Simulation summary

formula; symmetry; system; theory; remark; E_surf [J/m²]
Sc4RhPd2Ag(10-10) surface; R-3m, rhombohedral; 4.0 Å slab; r2SCAN meta-GGA; -; 1.47
GdAgSi(10-10) surface; P-62m, hexagonal; 18.1 Å slab; HSE06 hybrid DFT; doubtful: it includes the strain energy of another functional's geometry; 1.47
SrH4N2; I41/amd; (001) surface, 13.6 Å film; r2SCAN meta-GGA; -; 0.40
Y2NiGe6(010) surface; Amm2, orthorhombic; 7.9 Å slab; PET-OMat-S (machine-learned potential); -; 0.94
BaSiTe3(001) surface; P-1, triclinic; 7.9 Å slab; vdW-DF2; doubtful: it includes the strain energy of another functional's geometry; 0.25
FeIrPt6(100) surface; I4/mmm, tetragonal; 5.8 Å slab; DFT (PBEsol); -; 2.50
ordered In0.5Al1.5NP(11-20) surface; P3m1, trigonal; 3.5 Å slab; PET-MAD-S 1.6 (machine-learned potential); -; 0.26
KCd2F5(100) surface; Immm, orthorhombic; 8.7 Å slab; DFT (PBEsol); -; 0.50
GaAl2BN4(100) surface; I-4, tetragonal; 4.2 Å slab; PET-MAD-S 1.6+D3(BJ) (machine-learned potential); -; 2.29
BaAuGe(11-20) surface; P-6m2, hexagonal; 8.9 Å slab; HSE06 hybrid DFT; doubtful: it includes the strain energy of another functional's geometry; 0.71
TiNb7; I4/mmm; (100) surface, 4.6 Å film; HSE06 hybrid DFT; doubtful: it includes the strain energy of another functional's geometry; 2.21
Fe3B(010) surface; Pnma, orthorhombic; 6.5 Å slab; r2SCAN meta-GGA; -; 2.95